Computed values

1. ordered Zr0.5Ti0.5RuRhAl (I-42d): Boltzmann equation in r2SCAN mean width of the phonons, as a share of their frequency, at 300 K by the Boltzmann equation in r2SCAN 0.40 %
2. zinc palladium oxide (Zn2PdO3) (P-4m2), temperature: 300: Boltzmann equation in r2SCAN mean width of the phonons, as a share of their frequency, at 300 K by the Boltzmann equation in r2SCAN 0.62 %, share of the lattice thermal conductivity that is tunnelling between modes at 300 K by the Boltzmann equation in r2SCAN 1.49 %
3. LiAg2AuSi2P4 (C2), temperature: 300: Boltzmann equation in r2SCAN mean width of the phonons, as a share of their frequency, at 300 K by the Boltzmann equation in r2SCAN 12.20 %
4. beryllium aluminum boride (BeAlB) (F-43m), temperature: 300, grain: 20: Boltzmann equation in r2SCAN mean width of the phonons, as a share of their frequency, at 300 K by the Boltzmann equation in r2SCAN 1.40 %, share of the lattice thermal conductivity that is tunnelling between modes at 300 K by the Boltzmann equation in r2SCAN 1.37 %
5. zinc antimonide (Zn13Sb10) (C2), temperature: 300: Boltzmann equation in r2SCAN mean width of the phonons, as a share of their frequency, at 300 K by the Boltzmann equation in r2SCAN 8.65 %
6. Cs2RbBi (P63/mmc), temperature: 300: Boltzmann equation in r2SCAN+rVV10 mean width of the phonons, as a share of their frequency, at 300 K by the Boltzmann equation in r2SCAN 9.19 %
7. GdLuO2(O2) (Cm), temperature: 300: Boltzmann equation in r2SCAN mean width of the phonons, as a share of their frequency, at 300 K by the Boltzmann equation in r2SCAN 1.43 %, share of the lattice thermal conductivity that is tunnelling between modes at 300 K by the Boltzmann equation in r2SCAN 1.04 %
8. Cs4RbInPb8 (R-3m), temperature: 300: Boltzmann equation in r2SCAN+rVV10 mean width of the phonons, as a share of their frequency, at 300 K by the Boltzmann equation in r2SCAN 9.26 %
9. beta-cuprous aluminate: Boltzmann equation in r2SCAN mean width of the phonons, as a share of their frequency, at 300 K by the Boltzmann equation in r2SCAN 10.49 %
10. LiGa6Si (Imm2): Boltzmann equation in r2SCAN+rVV10 mean width of the phonons, as a share of their frequency, at 300 K by the Boltzmann equation in r2SCAN 9.74 %
11. Tl2CdSiTe4 (I-42m), temperature: 300: Boltzmann equation in r2SCAN mean width of the phonons, as a share of their frequency, at 300 K by the Boltzmann equation in r2SCAN 14.40 %
12. 2H-CuScO2 (P63/mmc), temperature: 300: Boltzmann equation in r2SCAN mean width of the phonons, as a share of their frequency, at 300 K by the Boltzmann equation in r2SCAN 1.40 %, share of the lattice thermal conductivity that is tunnelling between modes at 300 K by the Boltzmann equation in r2SCAN 0.90 %
13. CsAlSi7Te12 (P1), temperature: 300: Boltzmann equation in r2SCAN mean width of the phonons, as a share of their frequency, at 300 K by the Boltzmann equation in r2SCAN 8.34 %
14. Mg3Zn3Mn2Mo7ON14 (P3m1), temperature: 300: Boltzmann equation in r2SCAN mean width of the phonons, as a share of their frequency, at 300 K by the Boltzmann equation in r2SCAN 1.12 %, share of the lattice thermal conductivity that is tunnelling between modes at 300 K by the Boltzmann equation in r2SCAN 2.00 %
15. intermetallic Ru2TaIn (Fm-3m), temperature: 300: Boltzmann equation in r2SCAN+rVV10 mean width of the phonons, as a share of their frequency, at 300 K by the Boltzmann equation in r2SCAN 0.39 %, share of the lattice thermal conductivity that is tunnelling between modes at 300 K by the Boltzmann equation in r2SCAN 0.61 %
16. cesium magnesium chloride (Cs4Mg3Cl10) (Cmce), temperature: 300: Boltzmann equation in r2SCAN mean width of the phonons, as a share of their frequency, at 300 K by the Boltzmann equation in r2SCAN 9.29 %